First-principles data

[r2SCAN with semicore states] amorphous InGaZnO4 of low density (5.24 g/cm³), O atom (bonded to 3 In and 1 Zn at 2.07 to 2.25 Å), defect-free, quenched sample 3 (remark: such values missed their lab check; a learned potential made the glass): quadrupole coupling C_Q of ¹⁷O = -2.96 MHz